Relaxed structures from a DFT study of these cases:
- HfCl4 adsorbed on a full inhibitor layer of (dimethylamino)trimethylsilane (bound by SiMe3(NMe2) + H* → SiC3H9* + C2H7N; 2.3 per nm²) on hydroxylated rutile SnO2(110), with 4.7 terminal OH and 4.7 bridging OH per nm²
- the reaction O-[C3H9Si]* + HfCl4 → O-HfCl3* + [C3H9Si]Cl at a full inhibitor layer of (dimethylamino)trimethylsilane (bound by SiMe3(NMe2) + H* → SiC3H9* + C2H7N; 2.3 per nm²) on hydroxylated rutile SnO2(110), with 4.7 terminal OH and 4.7 bridging OH per nm²
- the reaction O-H* + HfCl4 → O-HfCl3* + HCl at a full inhibitor layer of (dimethylamino)trimethylsilane (bound by SiMe3(NMe2) + H* → SiC3H9* + C2H7N; 2.3 per nm²) on hydroxylated rutile SnO2(110), with 4.7 terminal OH and 4.7 bridging OH per nm²
- HfCl4 adsorbed on a full inhibitor layer of (dimethylamino)trimethylsilane (bound by SiMe3(NMe2) + H* → SiC3H9* + C2H7N; 2.3 per nm²), less one molecule per cell, on hydroxylated rutile SnO2(110), with 4.7 terminal OH and 4.7 bridging OH per nm²
- the reaction O-H* + HfCl4 → O-HfCl3* + HCl at a full inhibitor layer of (dimethylamino)trimethylsilane (bound by SiMe3(NMe2) + H* → SiC3H9* + C2H7N; 2.3 per nm²), less one molecule per cell, on hydroxylated rutile SnO2(110), with 4.7 terminal OH and 4.7 bridging OH per nm²
- the reaction O-[C3H9Si]* + HfCl4 → O-HfCl3* + [C3H9Si]Cl at a full inhibitor layer of (dimethylamino)trimethylsilane (bound by SiMe3(NMe2) + H* → SiC3H9* + C2H7N; 2.3 per nm²), less one molecule per cell, on hydroxylated rutile SnO2(110), with 4.7 terminal OH and 4.7 bridging OH per nm²

They can include metastable forms and reference structures, such as a clean host or a free molecule. Learned potentials proposed many of the starting structures, and made any amorphous part.

A slab (C9H48O108Si3Sn48), relaxed in r2SCAN+rVV10 with the first 90 atoms held:
216
Lattice="11.7086 0 0 4.0184 10.9974 0 0 0 32.5" pbc="T T F"
H 0.828 0.143 6.004
H 3.453 1.976 6.006
H 6.062 3.806 6
H 8.692 5.643 6.003
H 11.317 7.475 6.007
H 13.927 9.304 6.001
O 2.922 1.295 6.444
O 5.537 3.125 6.444
O 8.164 4.962 6.444
O 10.786 6.794 6.445
O 13.402 8.622 6.445
O 4.319 10.459 6.444
H 6.565 1.755 6.693
H 9.187 3.588 6.692
H 11.807 5.422 6.694
H 2.718 7.256 6.695
H 5.341 9.089 6.694
H 7.963 10.921 6.693
O 7.095 1.01 7.107
O 9.716 2.843 7.107
O 12.337 4.676 7.109
O 3.249 6.51 7.108
O 5.871 8.343 7.108
O 8.492 10.176 7.108
O 9.669 0.12 8.24
O 12.29 1.953 8.241
O 3.202 3.786 8.242
O 5.824 5.619 8.24
O 8.445 7.452 8.241
O 11.066 9.284 8.242
Sn 2.659 1.777 8.392
Sn 5.279 3.61 8.392
Sn 7.901 5.443 8.391
Sn 10.522 7.275 8.392
Sn 13.143 9.109 8.392
Sn 4.056 10.942 8.392
Sn 8.5 1.793 8.464
Sn 11.122 3.626 8.466
Sn 2.034 5.459 8.466
Sn 4.655 7.292 8.465
Sn 7.277 9.125 8.466
Sn 9.898 10.958 8.466
O 4.719 1.633 8.638
O 7.339 3.466 8.635
O 9.961 5.299 8.638
O 12.582 7.132 8.639
O 3.494 8.965 8.635
O 6.116 10.798 8.637
O 7.262 0.776 9.745
O 9.883 2.609 9.745
O 12.504 4.442 9.746
O 3.417 6.274 9.745
O 6.038 8.107 9.745
O 8.659 9.94 9.746
O 11.658 0.071 10.449
O 2.571 1.904 10.45
O 5.192 3.738 10.449
O 7.813 5.571 10.449
O 10.434 7.403 10.45
O 13.055 9.236 10.45
Sn 1.314 0.911 11.747
O 5.114 1.058 11.712
Sn 3.936 2.744 11.747
O 7.735 2.891 11.712
Sn 6.556 4.577 11.747
O 10.356 4.724 11.713
Sn 9.178 6.41 11.747
O 12.977 6.557 11.713
Sn 11.799 8.243 11.747
O 3.89 8.39 11.713
Sn 14.42 10.076 11.748
O 6.511 10.223 11.714
Sn 7.173 0.905 11.802
Sn 9.794 2.737 11.802
Sn 12.415 4.57 11.802
Sn 3.328 6.403 11.802
Sn 5.949 8.236 11.802
Sn 8.57 10.069 11.803
O 9.226 0.759 11.857
O 11.847 2.592 11.857
O 2.76 4.425 11.858
O 5.381 6.258 11.858
O 8.002 8.091 11.858
O 10.623 9.924 11.857
O 2.657 1.782 13.054
O 5.278 3.615 13.054
O 7.899 5.448 13.054
O 10.52 7.281 13.055
O 13.141 9.114 13.055
O 4.054 10.947 13.054
O 9.739 2.803 13.845
O 12.365 4.639 13.841
O 3.288 6.479 13.845
O 8.517 10.147 13.848
O 7.118 0.982 13.851
O 5.893 8.312 13.851
O 12.26 1.998 15.041
O 3.178 3.831 15.039
O 8.415 7.498 15.034
O 11.038 9.336 15.032
Sn 11.692 0.019 15.099
O 9.638 0.16 15.055
Sn 2.606 1.854 15.099
Sn 5.231 3.687 15.099
Sn 11.077 3.675 15.141
Sn 7.853 5.523 15.109
Sn 13.717 5.516 15.13
O 5.799 5.667 15.056
Sn 10.47 7.354 15.096
Sn 13.085 9.181 15.111
Sn 5.84 0.013 15.162
O 4.664 1.701 15.193
Sn 8.466 1.845 15.155
O 7.291 3.536 15.205
O 9.91 5.361 15.175
O 12.534 7.194 15.181
Sn 4.619 7.347 15.165
O 3.437 9.03 15.199
Sn 7.245 9.18 15.154
O 6.062 10.866 15.199
O 12.462 4.513 16.416
O 7.21 0.863 16.455
O 9.838 2.672 16.457
O 3.361 6.334 16.459
O 5.985 8.191 16.452
O 8.608 10.01 16.46
O 10.393 7.478 17.128
O 11.602 0.151 17.155
O 2.504 2 17.157
O 5.144 3.816 17.157
O 7.782 5.661 17.172
O 12.974 9.291 17.177
O 5.045 1.12 18.227
O 10.308 4.768 18.219
O 3.819 8.442 18.228
O 7.712 2.97 18.322
O 12.944 6.6 18.324
O 6.473 10.3 18.289
Sn 1.282 0.959 18.435
Sn 3.903 2.794 18.433
Sn 6.533 4.64 18.429
Sn 12.363 4.641 18.43
Sn 14.373 10.119 18.424
Sn 7.113 0.987 18.5
Sn 9.754 2.804 18.53
Sn 3.283 6.469 18.531
Sn 9.175 6.489 18.465
Sn 5.89 8.321 18.498
Sn 11.729 8.271 18.49
Sn 8.524 10.138 18.536
O 9.195 0.808 18.678
O 11.84 2.649 18.682
O 2.708 4.458 18.698
O 5.354 6.303 18.667
O 7.953 8.146 18.666
O 10.595 9.986 18.676
O 2.686 1.746 19.798
O 5.315 3.58 19.779
O 7.917 5.429 19.806
O 10.572 7.195 19.757
O 13.172 9.085 19.81
O 4.082 10.902 19.775
H 3.215 1.008 20.214
H 5.85 2.806 20.166
H 8.432 4.713 20.249
H 13.699 8.357 20.235
H 4.617 10.129 20.165
H 11.332 5.982 20.303
O 6.752 1.476 20.425
O 5.51 8.793 20.424
O 9.666 3.323 20.5
O 11.831 5.079 20.461
O 3.081 6.943 20.482
O 8.307 10.643 20.478
H 11.109 4.43 20.663
H 6.151 0.813 20.796
H 4.894 8.131 20.773
H 8.723 0.418 21.486
H 2.15 4.073 21.53
H 7.46 7.738 21.547
H 9.227 7.784 21.657
H 10.466 0.44 21.799
H 3.902 4.053 21.76
Si 9.527 2.703 22.046
Si 3.047 6.348 22.031
Si 8.287 10.029 22.023
C 9.502 0.847 22.113
C 2.967 4.491 22.115
C 8.3 8.171 22.087
H 7.102 3.176 22.275
H 5.505 6.464 22.409
H 12.353 6.916 22.368
H 10.74 10.239 22.424
H 5.872 10.454 22.378
H 11.956 2.891 22.551
H 2.818 0.869 22.839
C 8.006 3.475 22.807
H 8.069 4.568 22.794
C 4.618 6.869 22.906
C 13.295 7.162 22.864
H 13.4 8.251 22.855
C 9.833 10.616 22.906
C 6.796 10.773 22.866
H 5.895 0.707 22.976
C 11.034 3.274 22.998
H 4.74 7.952 22.98
H 9.321 0.528 23.144
H 11.121 4.361 23.068
H 8.243 7.843 23.13
H 2.825 4.183 23.156
H 7.899 3.166 23.85
H 4.613 6.473 23.925
H 13.213 6.849 23.908
H 9.83 10.227 23.928
H 6.746 10.471 23.915
H 10.985 2.884 24.019

A slab (C9Cl3H47HfO108Si3Sn48), relaxed in r2SCAN+rVV10 with the first 90 atoms held:
219
Lattice="11.7086 0 0 4.0184 10.9974 0 0 0 35" pbc="T T F"
H 0.828 0.143 6.003
H 3.453 1.976 6.006
H 6.062 3.806 6
H 8.692 5.643 6.003
H 11.317 7.475 6.007
H 13.927 9.304 6.001
O 2.922 1.295 6.444
O 5.537 3.125 6.444
O 8.164 4.962 6.444
O 10.786 6.794 6.445
O 13.402 8.622 6.445
O 4.319 10.459 6.444
H 6.565 1.755 6.693
H 9.187 3.588 6.692
H 11.807 5.422 6.694
H 2.718 7.256 6.695
H 5.341 9.089 6.694
H 7.963 10.921 6.693
O 7.095 1.01 7.107
O 9.716 2.843 7.107
O 12.337 4.676 7.109
O 3.249 6.51 7.108
O 5.871 8.343 7.108
O 8.492 10.176 7.108
O 9.669 0.12 8.24
O 12.29 1.953 8.241
O 3.202 3.786 8.242
O 5.824 5.619 8.24
O 8.445 7.452 8.241
O 11.066 9.284 8.242
Sn 2.659 1.777 8.392
Sn 5.279 3.61 8.392
Sn 7.901 5.443 8.391
Sn 10.522 7.275 8.392
Sn 13.143 9.109 8.392
Sn 4.056 10.942 8.392
Sn 8.5 1.793 8.464
Sn 11.122 3.626 8.466
Sn 2.034 5.459 8.466
Sn 4.655 7.292 8.465
Sn 7.277 9.125 8.466
Sn 9.898 10.958 8.466
O 4.719 1.633 8.638
O 7.339 3.466 8.635
O 9.961 5.299 8.638
O 12.582 7.132 8.639
O 3.494 8.965 8.635
O 6.116 10.798 8.637
O 7.262 0.776 9.745
O 9.883 2.609 9.745
O 12.504 4.442 9.746
O 3.417 6.274 9.745
O 6.038 8.107 9.745
O 8.659 9.94 9.746
O 11.658 0.071 10.449
O 2.571 1.904 10.45
O 5.192 3.738 10.449
O 7.813 5.571 10.449
O 10.434 7.403 10.45
O 13.055 9.236 10.45
Sn 1.314 0.911 11.747
O 5.114 1.058 11.712
Sn 3.936 2.744 11.747
O 7.735 2.891 11.712
Sn 6.556 4.577 11.747
O 10.356 4.724 11.713
Sn 9.178 6.41 11.747
O 12.977 6.557 11.713
Sn 11.799 8.243 11.747
O 3.89 8.39 11.713
Sn 14.42 10.076 11.748
O 6.511 10.223 11.714
Sn 7.173 0.905 11.802
Sn 9.794 2.737 11.802
Sn 12.415 4.57 11.802
Sn 3.328 6.403 11.802
Sn 5.949 8.236 11.802
Sn 8.57 10.069 11.802
O 9.226 0.759 11.857
O 11.847 2.592 11.857
O 2.76 4.425 11.857
O 5.381 6.258 11.858
O 8.002 8.091 11.858
O 10.623 9.924 11.857
O 2.657 1.782 13.054
O 5.278 3.615 13.054
O 7.899 5.448 13.054
O 10.52 7.281 13.055
O 13.141 9.114 13.055
O 4.054 10.947 13.054
O 8.519 10.145 13.849
O 7.123 0.978 13.853
O 9.742 2.809 13.853
O 12.363 4.641 13.852
O 3.278 6.477 13.851
O 5.897 8.309 13.852
O 12.26 2.002 15.034
O 3.172 3.833 15.035
O 5.798 5.669 15.046
O 8.421 7.498 15.041
O 11.034 9.327 15.043
Sn 11.694 0.021 15.09
O 9.64 0.165 15.052
Sn 2.605 1.853 15.088
Sn 5.227 3.689 15.087
Sn 7.852 5.522 15.099
Sn 10.471 7.351 15.102
Sn 13.085 9.185 15.102
Sn 5.838 0.012 15.165
O 4.664 1.702 15.185
Sn 8.469 1.851 15.169
O 7.287 3.536 15.196
Sn 11.084 3.678 15.164
O 9.91 5.365 15.194
Sn 13.708 5.513 15.156
O 12.529 7.197 15.193
Sn 4.616 7.345 15.163
O 3.437 9.031 15.198
Sn 7.248 9.182 15.159
O 6.063 10.865 15.185
O 7.213 0.842 16.45
O 9.836 2.696 16.48
O 12.439 4.539 16.464
O 3.356 6.345 16.468
O 5.99 8.187 16.452
O 8.613 9.998 16.471
O 11.612 0.157 17.134
O 2.498 2 17.13
O 5.129 3.83 17.131
O 7.784 5.657 17.154
O 10.398 7.453 17.166
O 12.98 9.292 17.161
O 5.048 1.115 18.195
O 7.695 2.954 18.244
O 3.831 8.439 18.243
O 6.476 10.304 18.263
Sn 1.28 0.976 18.415
Sn 3.901 2.794 18.392
Sn 6.527 4.618 18.403
O 10.32 4.781 18.365
O 12.939 6.618 18.36
Sn 14.391 10.122 18.398
Sn 7.114 0.981 18.496
Sn 12.357 4.656 18.516
Sn 3.296 6.463 18.543
Sn 9.15 6.468 18.456
Sn 5.899 8.32 18.495
Sn 11.744 8.287 18.464
O 9.188 0.78 18.626
Sn 9.739 2.791 18.57
O 5.376 6.304 18.64
Sn 8.509 10.158 18.568
O 11.831 2.656 18.697
O 2.712 4.46 18.679
O 7.973 8.146 18.708
O 10.582 9.967 18.699
O 5.307 3.554 19.742
O 4.096 10.908 19.737
O 2.674 1.793 19.753
O 7.912 5.389 19.757
O 10.564 7.19 19.801
O 13.2 9.069 19.765
H 5.843 2.78 20.144
H 4.647 10.141 20.132
H 3.221 1.05 20.157
H 8.39 4.676 20.254
H 13.71 8.396 20.271
O 6.741 1.482 20.41
O 5.564 8.883 20.409
O 9.403 3.12 20.504
O 3.164 6.827 20.519
O 8.238 10.777 20.485
O 12.154 5.069 20.611
H 6.15 0.82 20.8
H 5.005 8.226 20.843
H 12.732 4.502 21.145
H 8.619 0.058 21.318
H 3.322 3.853 21.405
H 10.381 0.045 21.502
H 5.91 5.038 21.473
H 6.248 6.765 21.53
Hf 11.095 6.543 21.703
H 8.008 8.19 21.798
C 9.451 0.461 21.886
Si 3.783 6.21 21.942
H 1.406 0.116 21.964
Si 9.491 2.318 21.965
H 11.944 2.476 22.017
C 5.635 5.974 21.956
Si 7.894 10.616 22.113
Cl 11.322 8.821 22.237
C 3.178 4.47 22.297
H 2.33 1.561 22.395
C 2.269 0.479 22.522
H 7.317 3.431 22.519
Cl 9.069 5.814 22.504
C 7.808 8.845 22.644
C 11.148 2.693 22.737
H 2.161 4.359 22.668
H 5.177 1.628 22.791
H 9.341 0.108 22.918
H 6.186 0.182 22.942
H 5.927 5.887 23.009
H 6.813 8.595 23.015
C 5.174 0.569 23.062
C 8.07 2.86 23.063
H 11.262 3.713 23.097
H 3.827 4.047 23.07
H 14.148 7.993 23.105
H 4.171 8.344 23.085
C 3.429 7.546 23.2
H 8.533 8.614 23.425
H 7.575 1.978 23.473
H 2.065 0.294 23.582
H 11.314 2.032 23.592
Cl 12.278 5.991 23.689
H 8.413 3.472 23.899
H 4.933 0.513 24.129
H 3.521 7.165 24.22

A slab (C9H48O108Si3Sn48), relaxed in r2SCAN+rVV10 with the first 90 atoms held:
216
Lattice="11.7086 0 0 4.0184 10.9974 0 0 0 32.5" pbc="T T F"
H 0.828 0.143 6.004
H 3.453 1.976 6.006
H 6.062 3.806 6
H 8.692 5.643 6.003
H 11.317 7.475 6.007
H 13.927 9.304 6.001
O 2.922 1.295 6.444
O 5.537 3.125 6.444
O 8.164 4.962 6.444
O 10.786 6.794 6.445
O 13.402 8.622 6.445
O 4.319 10.459 6.444
H 6.565 1.755 6.693
H 9.187 3.588 6.692
H 11.807 5.422 6.694
H 2.718 7.256 6.695
H 5.341 9.089 6.694
H 7.963 10.921 6.693
O 7.095 1.01 7.107
O 9.716 2.843 7.107
O 12.337 4.676 7.109
O 3.249 6.51 7.108
O 5.871 8.343 7.108
O 8.492 10.176 7.108
O 9.669 0.12 8.24
O 12.29 1.953 8.241
O 3.202 3.786 8.242
O 5.824 5.619 8.24
O 8.445 7.452 8.241
O 11.066 9.284 8.242
Sn 2.659 1.777 8.392
Sn 5.279 3.61 8.392
Sn 7.901 5.443 8.391
Sn 10.522 7.275 8.392
Sn 13.143 9.109 8.392
Sn 4.056 10.942 8.392
Sn 8.5 1.793 8.464
Sn 11.122 3.626 8.466
Sn 2.034 5.459 8.466
Sn 4.655 7.292 8.465
Sn 7.277 9.125 8.466
Sn 9.898 10.958 8.466
O 4.719 1.633 8.638
O 7.339 3.466 8.635
O 9.961 5.299 8.638
O 12.582 7.132 8.639
O 3.494 8.965 8.635
O 6.116 10.798 8.637
O 7.262 0.776 9.745
O 9.883 2.609 9.745
O 12.504 4.442 9.746
O 3.417 6.274 9.745
O 6.038 8.107 9.745
O 8.659 9.94 9.746
O 11.658 0.071 10.449
O 2.571 1.904 10.45
O 5.192 3.738 10.449
O 7.813 5.571 10.449
O 10.434 7.403 10.45
O 13.055 9.236 10.45
Sn 1.314 0.911 11.747
O 5.114 1.058 11.712
Sn 3.936 2.744 11.747
O 7.735 2.891 11.712
Sn 6.556 4.577 11.747
O 10.356 4.724 11.713
Sn 9.178 6.41 11.747
O 12.977 6.557 11.713
Sn 11.799 8.243 11.747
O 3.89 8.39 11.713
Sn 14.42 10.076 11.748
O 6.511 10.223 11.714
Sn 7.173 0.905 11.802
Sn 9.794 2.737 11.802
Sn 12.415 4.57 11.802
Sn 3.328 6.403 11.802
Sn 5.949 8.236 11.802
Sn 8.57 10.069 11.803
O 9.226 0.759 11.857
O 11.847 2.592 11.857
O 2.76 4.425 11.858
O 5.381 6.258 11.858
O 8.002 8.091 11.858
O 10.623 9.924 11.857
O 2.657 1.782 13.054
O 5.278 3.615 13.054
O 7.899 5.448 13.054
O 10.52 7.281 13.055
O 13.141 9.114 13.055
O 4.054 10.947 13.054
O 9.743 2.811 13.848
O 3.277 6.477 13.848
O 8.52 10.143 13.848
O 7.12 0.977 13.85
O 12.363 4.642 13.851
O 5.896 8.308 13.851
O 9.641 0.165 15.044
O 12.261 2 15.044
O 3.175 3.831 15.043
O 5.795 5.666 15.044
O 8.417 7.496 15.044
O 11.037 9.332 15.044
Sn 11.694 0.021 15.098
Sn 2.605 1.854 15.099
Sn 5.228 3.687 15.097
Sn 7.848 5.52 15.099
Sn 10.47 7.353 15.098
Sn 13.09 9.186 15.1
Sn 5.84 0.013 15.162
O 4.664 1.7 15.189
Sn 8.468 1.848 15.152
O 7.288 3.533 15.195
Sn 11.082 3.679 15.162
O 9.906 5.366 15.189
Sn 13.711 5.513 15.153
O 12.53 7.199 15.195
Sn 4.616 7.345 15.161
O 3.44 9.031 15.189
Sn 7.244 9.179 15.153
O 6.063 10.865 15.195
O 7.212 0.856 16.451
O 9.831 2.674 16.46
O 12.454 4.522 16.451
O 3.365 6.34 16.459
O 5.988 8.188 16.451
O 8.607 10.006 16.46
O 11.611 0.146 17.152
O 2.508 1.99 17.156
O 5.145 3.811 17.152
O 7.75 5.656 17.156
O 10.387 7.477 17.152
O 12.993 9.322 17.156
O 5.045 1.115 18.222
O 10.288 4.781 18.222
O 3.821 8.447 18.222
O 7.699 2.964 18.298
O 12.942 6.63 18.298
O 6.475 10.295 18.299
Sn 1.279 0.964 18.434
Sn 3.901 2.797 18.427
Sn 6.522 4.629 18.434
Sn 9.143 6.463 18.428
Sn 11.764 8.295 18.434
Sn 14.386 10.129 18.428
Sn 7.115 0.983 18.496
Sn 9.746 2.808 18.535
Sn 12.357 4.649 18.496
Sn 3.28 6.474 18.535
Sn 5.891 8.315 18.496
Sn 8.522 10.14 18.535
O 9.193 0.804 18.674
O 11.821 2.634 18.667
O 2.726 4.47 18.673
O 5.354 6.3 18.666
O 7.969 8.136 18.674
O 10.597 9.966 18.667
O 2.682 1.756 19.795
O 5.315 3.567 19.78
O 7.924 5.422 19.795
O 10.557 7.233 19.78
O 13.167 9.088 19.796
O 4.091 10.899 19.781
H 3.21 1.026 20.218
H 5.849 2.791 20.164
H 8.452 4.691 20.218
H 11.092 6.457 20.164
H 13.694 8.357 20.219
H 4.625 10.123 20.165
O 6.737 1.443 20.421
O 11.978 5.109 20.421
O 5.513 8.774 20.422
O 9.557 3.311 20.48
O 3.091 6.974 20.48
O 8.333 10.642 20.48
H 6.098 0.791 20.752
H 11.34 4.457 20.753
H 4.874 8.121 20.752
H 8.74 0.415 21.512
H 2.27 4.079 21.507
H 7.51 7.748 21.521
H 10.481 0.491 21.835
H 4.01 4.148 21.837
H 9.254 7.823 21.824
Si 9.468 2.731 22.038
Si 3.006 6.392 22.037
Si 8.246 10.063 22.038
C 9.504 0.874 22.139
C 3.033 4.535 22.137
C 8.281 8.206 22.139
H 7.033 3.12 22.283
H 12.28 6.785 22.292
H 5.81 10.443 22.291
H 5.436 6.656 22.55
H 11.897 3.015 22.554
H 10.675 10.338 22.557
H 2.707 0.893 22.747
C 7.93 3.466 22.798
H 7.953 4.56 22.754
C 13.18 7.132 22.802
H 13.204 8.225 22.754
C 6.708 10.797 22.8
H 5.765 0.801 23.006
C 10.955 3.375 22.977
H 10.998 4.467 23.015
C 4.498 7.027 22.973
H 4.553 8.118 23.008
C 9.734 10.706 22.976
H 9.327 0.563 23.173
H 2.851 4.224 23.17
H 8.116 7.895 23.175
H 7.842 3.184 23.85
H 13.097 6.853 23.856
H 6.627 10.522 23.855
H 10.908 3.017 24.009
H 4.449 6.672 24.007
H 9.682 10.356 24.011

A slab (C9Cl4H48HfO108Si3Sn48), relaxed in r2SCAN+rVV10 with the first 90 atoms held:
221
Lattice="11.7086 0 0 4.0184 10.9974 0 0 0 35" pbc="T T F"
H 0.828 0.143 6.003
H 3.453 1.976 6.006
H 6.062 3.806 6
H 8.692 5.643 6.003
H 11.317 7.475 6.007
H 13.927 9.304 6.001
O 2.922 1.295 6.444
O 5.537 3.125 6.444
O 8.164 4.962 6.444
O 10.786 6.794 6.445
O 13.402 8.622 6.445
O 4.319 10.459 6.444
H 6.565 1.755 6.693
H 9.187 3.588 6.692
H 11.807 5.422 6.694
H 2.718 7.256 6.695
H 5.341 9.089 6.694
H 7.963 10.921 6.693
O 7.095 1.01 7.107
O 9.716 2.843 7.107
O 12.337 4.676 7.109
O 3.249 6.51 7.108
O 5.871 8.343 7.108
O 8.492 10.176 7.108
O 9.669 0.12 8.24
O 12.29 1.953 8.241
O 3.202 3.786 8.242
O 5.824 5.619 8.24
O 8.445 7.452 8.241
O 11.066 9.284 8.242
Sn 2.659 1.777 8.392
Sn 5.279 3.61 8.392
Sn 7.901 5.443 8.391
Sn 10.522 7.275 8.392
Sn 13.143 9.109 8.392
Sn 4.056 10.942 8.392
Sn 8.5 1.793 8.464
Sn 11.122 3.626 8.466
Sn 2.034 5.459 8.466
Sn 4.655 7.292 8.465
Sn 7.277 9.125 8.466
Sn 9.898 10.958 8.466
O 4.719 1.633 8.638
O 7.339 3.466 8.635
O 9.961 5.299 8.638
O 12.582 7.132 8.639
O 3.494 8.965 8.635
O 6.116 10.798 8.637
O 7.262 0.776 9.745
O 9.883 2.609 9.745
O 12.504 4.442 9.746
O 3.417 6.274 9.745
O 6.038 8.107 9.745
O 8.659 9.94 9.746
O 11.658 0.071 10.449
O 2.571 1.904 10.45
O 5.192 3.738 10.449
O 7.813 5.571 10.449
O 10.434 7.403 10.45
O 13.055 9.236 10.45
Sn 1.314 0.911 11.747
O 5.114 1.058 11.712
Sn 3.936 2.744 11.747
O 7.735 2.891 11.712
Sn 6.556 4.577 11.747
O 10.356 4.724 11.713
Sn 9.178 6.41 11.747
O 12.977 6.557 11.713
Sn 11.799 8.243 11.747
O 3.89 8.39 11.713
Sn 14.42 10.076 11.748
O 6.511 10.223 11.714
Sn 7.173 0.905 11.802
Sn 9.794 2.737 11.802
Sn 12.415 4.57 11.802
Sn 3.328 6.403 11.802
Sn 5.949 8.236 11.802
Sn 8.57 10.069 11.802
O 9.226 0.759 11.857
O 11.847 2.592 11.857
O 2.76 4.425 11.857
O 5.381 6.258 11.858
O 8.002 8.091 11.858
O 10.623 9.924 11.857
O 2.657 1.782 13.054
O 5.278 3.615 13.054
O 7.899 5.448 13.054
O 10.52 7.281 13.055
O 13.141 9.114 13.055
O 4.054 10.947 13.054
O 7.126 0.966 13.847
O 9.752 2.804 13.843
O 8.525 10.134 13.846
O 12.376 4.638 13.853
O 3.284 6.471 13.856
O 5.892 8.298 13.852
O 5.798 5.666 15.049
Sn 11.699 0.014 15.104
O 9.647 0.156 15.067
Sn 2.606 1.849 15.093
Sn 8.473 1.845 15.147
O 12.262 1.994 15.055
Sn 5.234 3.682 15.09
O 3.177 3.83 15.062
Sn 7.852 5.515 15.098
Sn 10.474 7.348 15.097
O 8.42 7.495 15.05
Sn 7.241 9.172 15.14
Sn 13.094 9.177 15.105
O 11.039 9.329 15.061
Sn 5.836 0.01 15.162
O 4.663 1.694 15.167
O 7.294 3.53 15.175
Sn 11.089 3.68 15.16
O 9.911 5.364 15.178
Sn 13.72 5.518 15.17
O 12.531 7.197 15.187
Sn 4.616 7.337 15.179
O 3.444 9.028 15.2
O 6.064 10.859 15.184
O 7.211 0.852 16.435
O 9.838 2.673 16.447
O 12.448 4.545 16.452
O 3.34 6.392 16.498
O 5.972 8.223 16.46
O 8.579 10.007 16.459
O 2.517 1.936 17.144
O 5.162 3.794 17.123
O 7.768 5.649 17.146
O 11.649 0.093 17.176
O 10.414 7.454 17.155
O 13.032 9.257 17.172
O 5.041 1.101 18.164
O 10.3 4.764 18.214
O 7.709 2.961 18.264
Sn 3.907 2.788 18.387
Sn 6.534 4.609 18.425
Sn 9.163 6.439 18.416
O 12.972 6.631 18.413
O 3.874 8.462 18.449
Sn 14.378 10.125 18.434
Sn 1.288 0.955 18.451
Sn 7.111 0.984 18.475
Sn 9.75 2.795 18.527
Sn 12.37 4.637 18.5
O 5.386 6.281 18.534
Sn 5.921 8.262 18.507
Sn 11.766 8.278 18.458
Sn 8.534 10.141 18.532
O 6.45 10.247 18.459
O 9.178 0.803 18.6
O 11.832 2.625 18.624
O 2.722 4.443 18.619
Sn 3.306 6.446 18.615
O 10.595 9.955 18.632
O 7.997 8.133 18.685
O 5.284 3.563 19.726
O 11.65 0.053 19.78
O 2.694 1.759 19.774
O 7.94 5.425 19.768
O 10.557 7.211 19.792
O 13.082 9.208 19.778
H 5.821 2.804 20.15
H 3.244 1.038 20.188
H 11.083 6.437 20.183
H 8.422 4.712 20.259
O 6.692 1.487 20.372
O 11.942 5.025 20.424
O 9.532 3.243 20.482
O 8.416 10.728 20.464
O 3.451 6.63 20.589
O 5.834 8.22 20.61
H 13.484 8.888 20.618
H 4.102 10.611 20.64
H 6.051 0.834 20.699
H 11.252 4.39 20.681
H 6.694 8.444 20.998
H 12.073 1.976 21.425
H 8.886 0.26 21.486
H 1.964 3.712 21.596
H 8.196 7.747 21.77
H 9.781 8.479 21.914
Si 9.706 2.564 21.999
H 3.514 4.418 21.996
Hf 4.609 7.226 22.016
H 5.733 10.474 22.015
Si 8.251 10.328 22.075
Cl 5.955 5.257 22.202
H 12.611 6.891 22.16
Cl 14.844 9.254 22.236
H 2.516 1.033 22.26
C 8.802 0.981 22.299
C 11.515 2.257 22.319
C 8.75 8.538 22.281
H 7.75 1.194 22.449
C 2.615 3.977 22.423
C 6.56 10.969 22.522
H 11.99 3.149 22.719
H 11.294 5.883 22.769
H 5.437 1.364 22.919
H 2.912 3.067 22.95
H 9.41 4.851 22.986
C 12.238 6.356 23.035
H 11.644 1.46 23.056
H 10.443 10.903 23.122
C 5.408 0.296 23.15
H 9.207 0.52 23.203
C 9.081 3.834 23.213
H 7.991 3.853 23.246
H 8.744 8.275 23.34
Si 13.492 5.123 23.625
H 6.363 10.883 23.59
H 12.052 7.076 23.836
Cl 5.943 8.193 23.843
H 5.052 0.202 24.181
H 9.436 3.589 24.219
Cl 3.371 6.405 24.261
H 12.096 3.642 25.016
C 12.955 4.292 25.197
H 2.05 3.678 25.609
H 12.664 5.029 25.948
